Calculations on BaZn3V2O8(OH)2 (R-3m, no. 166) with r2SCAN shifted to the HSE06 gap yield a refractive index extrapolated to infinite wavelength of 1.95, a high-frequency dielectric constant ε_∞ of 3.79, an index of refraction n for 589 nm light of 1.99, a long-wavelength birefringence of 0.050, a birefringence at a wavelength of 589 nm of 0.050 and an Abbe number V_d of 31. Calculations on CsAgO (I4/mmm, no. 139) with r2SCAN+rVV10 shifted to the HSE06 gap yield a refractive index extrapolated to infinite wavelength of 1.96, a high-frequency dielectric constant ε_∞ of 3.86, an index of refraction n for 589 nm light of 2.05, a long-wavelength birefringence of 0.141, a birefringence at a wavelength of 589 nm of 0.181 and an E_onset (direct absorption, α = 1/μm) of 3.24 eV. Calculations on YSbO4 (C2/c) with r2SCAN shifted to the HSE06 gap yield a refractive index extrapolated to infinite wavelength of 1.95, a high-frequency dielectric constant ε_∞ of 3.81, an index of refraction n for 589 nm light of 1.99, a long-wavelength birefringence of 0.051, a birefringence at a wavelength of 589 nm of 0.052 and an Abbe number V_d of 39. Calculations on NaSb(PO4)2 (C2/m, no. 12) with r2SCAN shifted to the HSE06 gap yield a refractive index extrapolated to infinite wavelength of 1.64, a high-frequency dielectric constant ε_∞ of 2.69, an index of refraction n for 589 nm light of 1.66, a long-wavelength birefringence of 0.058, a birefringence at a wavelength of 589 nm of 0.065 and an Abbe number V_d of 51. With r2SCAN shifted to the HSE06 gap, we obtain for Rb2Si3B2O10 (Fdd2, no. 43) a refractive index extrapolated to infinite wavelength of 1.56, a high-frequency dielectric constant ε_∞ of 2.44, an index of refraction n for 589 nm light of 1.57, a long-wavelength birefringence of 0.003, a birefringence at a wavelength of 589 nm of 0.004 and an Abbe number V_d of 89. Calculations on Mg2NiO4 (Imma, no. 74) with r2SCAN+U shifted to the HSE06 gap yield a refractive index extrapolated to infinite wavelength of 2.27, a high-frequency dielectric constant ε_∞ of 5.17, an index of refraction n for 589 nm light of 2.49, a long-wavelength birefringence of 0.235, a birefringence at a wavelength of 589 nm of 0.312 and an E_onset (direct absorption, α = 1/μm) of 2.56 eV. Calculations on NaCoZrSe3 (P21/m, no. 11) with r2SCAN shifted to the HSE06 gap yield a refractive index extrapolated to infinite wavelength of 2.97, a high-frequency dielectric constant ε_∞ of 8.85, an index of refraction n for 589 nm light of 3.24, a long-wavelength birefringence of 0.633, a birefringence at a wavelength of 589 nm of 0.684 and an E_onset (direct absorption, α = 1/μm) of 1.13 eV. With r2SCAN+rVV10 shifted to the HSE06 gap, we obtain for BSeF (R3m, no. 160) a refractive index extrapolated to infinite wavelength of 2.12, a high-frequency dielectric constant ε_∞ of 4.48, an index of refraction n for 589 nm light of 2.18, a long-wavelength birefringence of 0.486, a birefringence at a wavelength of 589 nm of 0.551 and an Abbe number V_d of 23. Calculations on C2H6NO4RbS2 (P21/c, no. 14) with r2SCAN+rVV10 shifted to the HSE06 gap yield a refractive index extrapolated to infinite wavelength of 1.59, a high-frequency dielectric constant ε_∞ of 2.52, an index of refraction n for 589 nm light of 1.60, a long-wavelength birefringence of 0.017, a birefringence at a wavelength of 589 nm of 0.018 and an Abbe number V_d of 68. With r2SCAN+rVV10 shifted to the HSE06 gap, we obtain for C19H15NO5 (P-1, no. 2) a refractive index extrapolated to infinite wavelength of 1.80, a high-frequency dielectric constant ε_∞ of 3.23, an index of refraction n for 589 nm light of 1.86, a long-wavelength birefringence of 0.287, a birefringence at a wavelength of 589 nm of 0.340 and an Abbe number V_d of 17. With r2SCAN shifted to the HSE06 gap, we obtain for Th(AsO4)F (C2/m, no. 12) a refractive index extrapolated to infinite wavelength of 1.70, a high-frequency dielectric constant ε_∞ of 2.90, an index of refraction n for 589 nm light of 1.72, a long-wavelength birefringence of 0.037, a birefringence at a wavelength of 589 nm of 0.039 and an Abbe number V_d of 56. With r2SCAN+rVV10 shifted to the HSE06 gap, we obtain for RbCaNdCl6 (P-31c) a refractive index extrapolated to infinite wavelength of 1.63, a high-frequency dielectric constant ε_∞ of 2.65, an index of refraction n for 589 nm light of 1.65, a long-wavelength birefringence of 0.015, a birefringence at a wavelength of 589 nm of 0.016 and an Abbe number V_d of 42.